{"compound": "a-InGaO (In:Ga = 1:2)", "system": "O atom (bonded to 1 In and 2 Ga; to 2 In and 2 Ga without the defect; 3.79 Å from the defect) at an O vacancy holding one H (charge -1; as H on metal; the missing O was bonded to 3 Ga; nearest metals Ga at 2.0 Å, Ga at 2.0 Å, Ga at 2.6 Å, In at 3.2 Å and Ga at 3.3 Å)", "method": "HSE06 on r²SCAN geometries", "remark": "such values missed their lab check; a learned potential made the glass; metals trap two of the electrons, and in HSE06 such forms are almost never as stable as charge +1", "quadrupole coupling C_Q of ¹⁷O [MHz]": 5.05}
{"compound": "amorphous In-Ga-Zn oxide (In:Ga:Zn = 1:1:4)", "system": "O atom (bonded to 2 Ga and 1 Zn; 2.82 Å from the defect) at an O vacancy holding one H (charge -1; as H on metal; the missing O was bonded to 1 In, 1 Ga and 2 Zn; nearest metals Ga at 1.9 Å, Zn at 2.1 Å, In at 2.4 Å, Zn at 2.6 Å and In at 3.3 Å)", "method": "HSE06 on r²SCAN geometries", "remark": "such values missed their lab check; a learned potential made the glass; it may ionize in a larger cell; metals trap two of the electrons, and in HSE06 such forms are almost never as stable as charge +1", "quadrupole coupling C_Q of ¹⁷O [MHz]": 4.26}
{"compound": "a-InZnO (In:Zn = 1:3)", "system": "O atom (bonded to 1 In and 3 Zn; 3.63 Å from the defect) at an O vacancy (charge 0; the missing O was bonded to 2 In and 1 Zn; nearest metals Zn at 1.2 Å, In at 1.9 Å, In at 2.1 Å, Zn at 3.2 Å and Zn at 3.4 Å)", "method": "LAK on r²SCAN geometries", "remark": "such values missed their lab check; a learned potential made the glass", "quadrupole coupling C_Q of ¹⁷O [MHz]": -2.95}
{"compound": "amorphous 5:1:6 indium-gallium-zinc oxide", "system": "O atom (bonded to 2 In and 1 Zn; 2.95 Å from the defect) at an O vacancy holding two H (charge +2; as one H on metal and a hydroxyl; the missing O was bonded to 2 In and 1 Ga; nearest metals Ga at 1.8 Å, In at 2.3 Å, In at 2.4 Å, Zn at 3.4 Å and Zn at 3.7 Å)", "method": "DFT (r2SCAN)", "remark": "such values missed their lab check; a learned potential made the glass; the sign means little, as η is near 1", "quadrupole coupling C_Q of ¹⁷O [MHz]": 4.59, "field-gradient asymmetry η": 0.97}
{"compound": "amorphous In-Ga-Zn oxide (In:Ga:Zn = 3:2:1)", "system": "O atom (bonded to 2 In, 1 Ga and 1 Zn; 3.36 Å from the defect) at an O vacancy (charge 0; the missing O was bonded to 2 In and 1 Ga; nearest metals In at 1.5 Å, In at 1.8 Å, Ga at 2.2 Å, In at 3.6 Å and Ga at 3.7 Å)", "method": "DFT (r2SCAN)", "remark": "such values missed their lab check; a learned potential made the glass; the structure isn't a minimum in HSE06", "quadrupole coupling C_Q of ¹⁷O [MHz]": 3.17, "field-gradient asymmetry η": 0.66}
{"compound": "Ga2O3 with an amorphous structure", "system": "O atom (bonded to 3 Ga at 1.81 to 2.15 Å), defect-free quenched configuration #6", "method": "r²SCAN with semicore states", "remark": "such values missed their lab check; a learned potential made the glass", "quadrupole coupling C_Q of ¹⁷O [MHz]": 3.59}
{"compound": "amorphous Ga-Zn oxide (Ga:Zn = 5:1)", "system": "O atom (bonded to 3 Ga; 3.65 Å from the defect) at an O vacancy holding two H (charge +2; as one H on metal and a hydroxyl; the missing O was bonded to 3 Ga; nearest metals Ga at 1.6 Å, Ga at 2.6 Å, Ga at 3.0 Å, Ga at 3.3 Å and Ga at 3.3 Å)", "method": "DFT (r2SCAN)", "remark": "such values missed their lab check; a learned potential made the glass", "quadrupole coupling C_Q of ¹⁷O [MHz]": 5.15, "field-gradient asymmetry η": 0.56}
{"compound": "amorphous 1:4:1 indium-gallium-zinc oxide", "system": "O atom (bonded to 1 In, 1 Ga and 1 Zn; 3.05 Å from the defect) at an O vacancy with one H 2.6 Å away (charge -1; as H on metal; the missing O was bonded to 1 In and 2 Ga; the metals nearest to the vacant site are Ga at 1.4 Å, In at 1.9 Å, Ga at 2.1 Å, Zn at 3.1 Å and Ga at 3.4 Å)", "method": "HSE06 on r²SCAN geometries", "remark": "such values missed their lab check; a learned potential made the glass; metals trap two of the electrons, and in HSE06 such forms are almost never as stable as charge +1", "quadrupole coupling C_Q of ¹⁷O [MHz]": 5.19}
{"compound": "a-InGaO (In:Ga = 1:5)", "system": "O atom (bonded to 2 In and 1 Ga; 2.44 Å from the defect) at an O vacancy (charge +2; the missing O was bonded to 1 In and 2 Ga; nearest metals In at 1.9 Å, Ga at 2.0 Å, Ga at 2.6 Å, Ga at 2.7 Å and In at 3.3 Å)", "method": "DFT (r2SCAN)", "remark": "such values missed their lab check; a learned potential made the glass; includes a lasting rearrangement of the glass", "quadrupole coupling C_Q of ¹⁷O [MHz]": 4.31, "field-gradient asymmetry η": 0.28}
{"compound": "a-GaZnO (Ga:Zn = 1:2)", "system": "O atom (bonded to 1 Ga and 3 Zn; 2.67 Å from the defect) at an O vacancy holding one H (charge -1; as H on metal; the missing O was bonded to 4 Zn; nearest metals Zn at 1.8 Å, Zn at 1.8 Å, Zn at 2.0 Å, Zn at 2.2 Å and Ga at 3.1 Å)", "method": "LAK on r²SCAN geometries", "remark": "such values missed their lab check; a learned potential made the glass; it may ionize in a larger cell; metals trap two of the electrons, and in HSE06 such forms are almost never as stable as charge +1", "quadrupole coupling C_Q of ¹⁷O [MHz]": -4.10}
{"compound": "InGaZnO4 in a low-density amorphous state at 5.24 g/cm³", "system": "O atom (bonded to 1 In, 1 Ga and 1 Zn; 3.98 Å from the defect) at interstitial H (charge +1; as a hydroxyl; nearest metals Zn at 2.4 Å, Zn at 2.4 Å, Zn at 2.7 Å, In at 2.8 Å and Ga at 2.9 Å)", "method": "DFT (r2SCAN)", "remark": "such values missed their lab check; a learned potential made the glass; includes a lasting rearrangement of the glass", "quadrupole coupling C_Q of ¹⁷O [MHz]": 5.41, "field-gradient asymmetry η": 0.09}
{"compound": "a-InZnO (In:Zn = 1:1)", "system": "O atom (bonded to 2 In and 2 Zn at 1.98 to 2.19 Å), defect-free quenched configuration #6", "method": "r²SCAN with semicore states", "remark": "such values missed their lab check; a learned potential made the glass", "quadrupole coupling C_Q of ¹⁷O [MHz]": 2.71}
{"compound": "amorphous 1:1:2 indium-gallium-zinc oxide", "system": "O atom (bonded to 2 Ga and 1 Zn; 2.81 Å from the defect) at an O vacancy holding one H (charge +1; as H on metal; the missing O was bonded to 1 Ga and 2 Zn; nearest metals Ga at 1.9 Å, Zn at 1.9 Å, Zn at 2.5 Å, Ga at 3.3 Å and Zn at 3.4 Å)", "method": "HSE06 on r²SCAN geometries", "remark": "such values missed their lab check; a learned potential made the glass", "quadrupole coupling C_Q of ¹⁷O [MHz]": 5.40}
{"compound": "amorphous In-Zn oxide (In:Zn = 2:1)", "system": "O atom (bonded to 3 In and 1 Zn; 3.59 Å from the defect) at an O vacancy (charge +2; the missing O was bonded to 4 In; nearest metals In at 2.4 Å, In at 2.4 Å, In at 2.7 Å, In at 2.9 Å and Zn at 3.6 Å)", "method": "DFT (r2SCAN)", "remark": "such values missed their lab check; a learned potential made the glass", "quadrupole coupling C_Q of ¹⁷O [MHz]": 1.69, "field-gradient asymmetry η": 0.89}
{"compound": "a-GaZnO (Ga:Zn = 1:1)", "system": "O atom (bonded to 2 Ga and 2 Zn; to 2 Ga and 1 Zn without the defect; 3.06 Å from the defect) at interstitial H (charge +1; as a hydroxyl; nearest metals Ga at 2.4 Å, Zn at 2.7 Å, Ga at 2.8 Å, Zn at 2.8 Å and Ga at 3.4 Å)", "method": "DFT (r2SCAN)", "remark": "such values missed their lab check; a learned potential made the glass", "quadrupole coupling C_Q of ¹⁷O [MHz]": 2.27, "field-gradient asymmetry η": 0.76}
{"compound": "amorphous 2:1:3 indium-gallium-zinc oxide", "system": "O atom (bonded to 1 In and 3 Zn; 3.67 Å from the defect) at interstitial H (charge -1; as H on metal; nearest metals In at 1.8 Å, Ga at 1.9 Å, Zn at 2.5 Å, Zn at 3.2 Å and In at 3.3 Å)", "method": "LAK on r²SCAN geometries", "remark": "such values missed their lab check; a learned potential made the glass; usually not the lowest form at this charge; includes a lasting rearrangement of the glass; the sign means little, as η is near 1", "quadrupole coupling C_Q of ¹⁷O [MHz]": -2.19}
{"compound": "amorphous In-Ga-Zn oxide (In:Ga:Zn = 2:1:2)", "system": "O atom (bonded to 1 In, 1 Ga and 2 Zn; 3.73 Å from the defect) (the lower in coupling of 2 such) at an O vacancy (charge +2; the missing O was bonded to 2 In and 1 Zn; nearest metals In at 1.7 Å, In at 2.4 Å, Zn at 2.8 Å, Ga at 3.1 Å and Zn at 3.5 Å)", "method": "LAK on r²SCAN geometries", "remark": "such values missed their lab check; a learned potential made the glass", "quadrupole coupling C_Q of ¹⁷O [MHz]": -1.69}
{"compound": "In2O3 with an amorphous structure", "system": "O atom (bonded to 4 In; 3.78 Å from the defect) at interstitial H (charge -1; as a hydroxyl; nearest metals In at 2.3 Å, In at 2.6 Å, In at 2.7 Å, In at 2.9 Å and In at 3.0 Å)", "method": "DFT (r2SCAN)", "remark": "such values missed their lab check; a learned potential made the glass; metals trap two of the electrons, and in HSE06 such forms are almost never as stable as charge +1; includes a lasting rearrangement of the glass", "quadrupole coupling C_Q of ¹⁷O [MHz]": 4.01, "field-gradient asymmetry η": 0.53}
{"compound": "a-InZnO (In:Zn = 5:1)", "system": "O atom (bonded to 1 In and 2 Zn; 3.80 Å from the defect) at an O vacancy holding one H (charge -1; as H on metal; the missing O was bonded to 4 In; nearest metals In at 1.9 Å, In at 2.0 Å, In at 2.3 Å, In at 2.9 Å and Zn at 3.7 Å)", "method": "DFT (r2SCAN)", "remark": "such values missed their lab check; a learned potential made the glass; it may ionize in a larger cell; metals trap two of the electrons, and in HSE06 such forms are almost never as stable as charge +1; the sign means little, as η is near 1", "quadrupole coupling C_Q of ¹⁷O [MHz]": -3.36, "field-gradient asymmetry η": 0.96}
{"compound": "a-GaZnO (Ga:Zn = 2:1)", "system": "O atom (bonded to 3 Ga; 2.82 Å from the defect) at an O vacancy (charge +2; the missing O was bonded to 2 Ga and 1 Zn; nearest metals Ga at 2.0 Å, Ga at 2.4 Å, Zn at 2.9 Å, Ga at 3.0 Å and Zn at 3.7 Å)", "method": "LAK on r²SCAN geometries", "remark": "such values missed their lab check; a learned potential made the glass; includes a lasting rearrangement of the glass", "quadrupole coupling C_Q of ¹⁷O [MHz]": 5.88}
{"compound": "amorphous Ga-Zn oxide (Ga:Zn = 1:5)", "system": "O atom (bonded to 1 Ga and 2 Zn; 3.00 Å from the defect) at an O vacancy holding one H (charge -1; as H on metal; the missing O was bonded to 1 Ga and 3 Zn; nearest metals Zn at 1.6 Å, Zn at 2.2 Å, Zn at 2.2 Å, Ga at 2.3 Å and Zn at 3.3 Å)", "method": "DFT (r2SCAN)", "remark": "such values missed their lab check; a learned potential made the glass; it may ionize in a larger cell; metals trap two of the electrons, and in HSE06 such forms are almost never as stable as charge +1", "quadrupole coupling C_Q of ¹⁷O [MHz]": 4.89, "field-gradient asymmetry η": 0.53}
{"compound": "a-InGaO (In:Ga = 1:1)", "system": "O atom (neighbours Ga at 1.90 Å (which has 3 O), In at 2.10 Å (6 O), In at 2.17 Å (6 O); 2.13 Å from the defect) at an O vacancy (charge 0; the missing O was bonded to 1 In and 2 Ga; nearest metals Ga at 1.5 Å, Ga at 1.7 Å, In at 2.3 Å, In at 3.5 Å and In at 3.6 Å)", "method": "HSE06 on r²SCAN geometries", "remark": "such values missed their lab check; a learned potential made the glass", "quadrupole coupling C_Q of ¹⁷O [MHz]": 4.79, "field-gradient asymmetry η": 0.66}
{"compound": "amorphous In-Ga oxide (In:Ga = 3:1)", "system": "O atom (bonded to 3 In; to 4 In without the defect; 2.70 Å from the defect) at an O vacancy holding one H (charge +1; as H on metal; the missing O was bonded to 3 In and 1 Ga; nearest metals In at 2.0 Å, In at 2.1 Å, Ga at 2.1 Å, In at 2.7 Å and Ga at 3.7 Å)", "method": "LAK on r²SCAN geometries", "remark": "such values missed their lab check; a learned potential made the glass", "quadrupole coupling C_Q of ¹⁷O [MHz]": 6.11}
{"compound": "amorphous 2:3:1 indium-gallium-zinc oxide", "system": "O atom (neighbours Ga at 1.85 Å (which has 4 O), In at 2.19 Å (6 O), In at 2.43 Å (5 O), In at 2.50 Å (6 O); 2.85 Å from the defect) at interstitial H (charge -1; as H on metal; nearest metals In at 1.7 Å, In at 3.0 Å, Ga at 3.1 Å, Ga at 3.3 Å and Ga at 3.6 Å)", "method": "HSE06 on r²SCAN geometries", "remark": "such values missed their lab check; a learned potential made the glass; usually not the lowest form at this charge", "quadrupole coupling C_Q of ¹⁷O [MHz]": 3.55, "field-gradient asymmetry η": 0.65}
{"compound": "amorphous 4:1:1 indium-gallium-zinc oxide", "system": "O atom (bonded to 3 In; 3.13 Å from the defect) at interstitial H (charge -1; as H on metal; nearest metals Zn at 1.7 Å, In at 1.9 Å, In at 3.1 Å, Zn at 3.2 Å and In at 3.2 Å)", "method": "DFT (r2SCAN)", "remark": "such values missed their lab check; a learned potential made the glass; usually not the lowest form at this charge", "quadrupole coupling C_Q of ¹⁷O [MHz]": 5.52, "field-gradient asymmetry η": 0.15}
{"compound": "a-InZnO (In:Zn = 1:2)", "system": "O atom (bonded to 2 In and 2 Zn; 3.50 Å from the defect) at an O vacancy holding two H (charge 0; as two H on metals; the missing O was bonded to 1 In and 3 Zn; nearest metals Zn at 1.8 Å, In at 1.8 Å, Zn at 2.2 Å, Zn at 2.7 Å and In at 3.2 Å)", "method": "HSE06 on r²SCAN geometries", "remark": "such values missed their lab check; a learned potential made the glass", "quadrupole coupling C_Q of ¹⁷O [MHz]": -3.57}
{"compound": "amorphous 5:1:3 indium-gallium-zinc oxide", "system": "O atom (bonded to 2 In and 1 Ga at 1.87 to 2.16 Å), defect-free quenched configuration #6", "method": "r²SCAN with semicore states", "remark": "such values missed their lab check; a learned potential made the glass", "quadrupole coupling C_Q of ¹⁷O [MHz]": 5.50}
{"compound": "amorphous 3:1:2 indium-gallium-zinc oxide", "system": "O atom (bonded to 2 In and 1 Ga; 2.38 Å from the defect) at interstitial H (charge -1; as H on metal; nearest metals Zn at 1.7 Å, In at 1.8 Å, In at 2.8 Å, In at 2.8 Å and Ga at 3.4 Å)", "method": "HSE06 on r²SCAN geometries", "remark": "such values missed their lab check; a learned potential made the glass; usually not the lowest form at this charge", "quadrupole coupling C_Q of ¹⁷O [MHz]": 5.62}
{"compound": "amorphous In-Zn oxide (In:Zn = 1:5)", "system": "O atom (bonded to 1 In and 3 Zn at 1.89 to 2.19 Å), defect-free, quenched sample 6", "method": "r²SCAN with semicore states", "remark": "such values missed their lab check; a learned potential made the glass", "quadrupole coupling C_Q of ¹⁷O [MHz]": 2.32}
{"compound": "amorphous 3:1:1 indium-gallium-zinc oxide", "system": "O atom (bonded to 3 In; 2.98 Å from the defect) at interstitial H (charge -1; as a hydroxyl; nearest metals Zn at 2.6 Å, In at 2.9 Å, In at 2.9 Å, Ga at 3.0 Å and In at 3.1 Å)", "method": "DFT (r2SCAN)", "remark": "such values missed their lab check; a learned potential made the glass; it may ionize in a larger cell; metals trap two of the electrons, and in HSE06 such forms are almost never as stable as charge +1", "quadrupole coupling C_Q of ¹⁷O [MHz]": 5.93, "field-gradient asymmetry η": 0.65}
{"compound": "amorphous In-Ga-Zn oxide (In:Ga:Zn = 2:1:1)", "system": "O atom (bonded to 1 In, 1 Ga and 1 Zn; 2.73 Å from the defect) at an O vacancy with one H 2.9 Å away (charge -1; as H on metal; the missing O was bonded to 2 In, 1 Ga and 1 Zn; the metals nearest to the vacant site are Ga at 1.6 Å, In at 1.9 Å, Zn at 2.3 Å, In at 2.3 Å and Zn at 3.0 Å)", "method": "LAK on r²SCAN geometries", "remark": "such values missed their lab check; a learned potential made the glass; it may ionize in a larger cell; metals trap two of the electrons, and in HSE06 such forms are almost never as stable as charge +1", "quadrupole coupling C_Q of ¹⁷O [MHz]": 4.81}
{"compound": "amorphous 1:3:2 indium-gallium-zinc oxide", "system": "O atom (bonded to 1 In, 1 Ga and 2 Zn at 1.93 to 2.22 Å), defect-free quenched configuration #6", "method": "LAK on r²SCAN geometries", "remark": "such values missed their lab check; a learned potential made the glass", "quadrupole coupling C_Q of ¹⁷O [MHz]": -2.76}